1. tetragonal Ru-Rh-Ni-Al compound RuRh2NiAl4 in P4mm, tetragonal: DFT-PBEsol density of states within about 0.4 eV of the Fermi level 0.314 states/eV per atom
2. Hf2S in P63/mmc, Sb substituting for Hf, 1 in 16: hybrid DFT (HSE06) density of states within about 0.4 eV of the Fermi level 0.332 states/eV per atom
3. hexagonal W-Mn compound WMn2 in P63/mmc, hexagonal, Fe_Mn (site 1 of 2), 1 out of 24: DFT-PBEsol density of states within about 0.4 eV of the Fermi level 1.219 states/eV per atom
4. triclinic Mn7VB8 (manganese vanadium boride) in P-1, triclinic, intermediate pair configuration: r2SCAN+rVV10 density of states within about 0.4 eV of the Fermi level 0.413 states/eV per atom, spin polarisation near the Fermi level 17.78 %, net spin moment of the cell 29.76 μB, largest spin moment on one atom 2.325 μB
5. hexagonal Mg-Pd-Au compound MgPd3Au3 in P63/m, hexagonal: WC density of states within about 0.4 eV of the Fermi level 0.332 states/eV per atom
6. rhombohedral PtPd3Al3Ge (platinum palladium aluminum germanide) in R3, rhombohedral: r2SCAN+SOC density of states within about 0.4 eV of the Fermi level 0.252 states/eV per atom
7. tetragonal Hf2Sb (hafnium antimonide) in I4/mmm, tetragonal, Si_Sb, 1 out of 16: DFT-PBEsol density of states within about 0.4 eV of the Fermi level 0.699 states/eV per atom
8. orthorhombic CuGe2P3 in Imm2, orthorhombic, neutral V_Cu, 30-atom supercell: hybrid DFT (HSE06) density of states within about 0.4 eV of the Fermi level 0.102 states/eV per atom